First-principles data

We ran MACE-MPA-0 (machine-learned potential) on Tl2BiAsSnS6 in #143 and found that its lowest optical phonon at the zone centre (negative if imaginary) is 29.92 cm⁻¹. We ran DFT (PBE) on SrCaF4 in P4/mmm and found that its lowest optical phonon at the zone centre (negative if imaginary) is 130.8 cm⁻¹, its mean electronic relative permittivity is 2.238, its long-wavelength refractive index (mean over directions) is 1.496 and its birefringence (extraordinary less ordinary index) is 0.000. We ran MACE-MPA-0 (machine-learned potential) on the calcium tin titanium oxide CaSnTi2O6 in #123 and found that its lowest optical phonon at the zone centre (negative if imaginary) is -177.7 cm⁻¹. When Y2Sc2AlInAs6 in #10 is calculated with MACE-MPA-0 (machine-learned potential), the lowest optical phonon at the zone centre (negative if imaginary) is 46.21 cm⁻¹. We ran GFN1-xTB (tight binding) on InAl5PAs5 in #8 and found that its lowest optical phonon at the zone centre (negative if imaginary) is 18.73 cm⁻¹. When Pb2CGe in P-4m2 is calculated with SevenNet-l3i5 (machine-learned potential), the lowest optical phonon at the zone centre (negative if imaginary) is 55.23 cm⁻¹. When the lithium silver hydride LiAgH2 in #31 is calculated with SevenNet-0 (machine-learned potential), the lowest optical phonon at the zone centre (negative if imaginary) is -39.04 cm⁻¹. When CdHgSeTe in P3m1 is calculated with DFT (PBEsol), the lowest optical phonon at the zone centre (negative if imaginary) is 24.01 cm⁻¹.